Computed values

formula; case; method; remark; result
amorphous Si3N4 (NH2: 4.3 nm⁻², NH: 4.3 nm⁻²); "surface N atom (bonded to 2 H and Si, and to Hf of the adsorbate; level with the adsorbate-free surface's top heavy atom) beside intact adsorbed HfI4, 0.86 nm⁻² coverage"; PBEsol ΔSCF on r²SCAN+rVV10 geometries; "its lab check passed, but had no case like this; one small patch, and a learned potential made the glass; the surface is metastable, as it has a lower form; at best metastable, as a reacted form is lower"; "N 1s core-level binding energy (CLBE, from the surface's pre-adsorption vacuum level, aligned to one measured peak) 403.23 eV; N 1s binding energy shift relative to the substrate peak 2.06 eV"
Cl in place of one Si atom in the top plane of the Si-terminated hexagonal MoSi2(10-11) surface; Cl displaced from the lattice site after relaxation; RPBE on rescaled rev-vdW-DF2 geometries; "the same calculation in rev-vdW-DF2 missed its lab check on pure metals; metastable, as the impurity lies lower away from the site"; "incorporation energy of Cl in place of Si (Cl supplied by gaseous HCl minus ½ H2, displaced atom going to crystalline Si) 0.07 eV; E_segr from a like site at 4.5 Å depth to this site (negative if exothermic) -4.73 eV"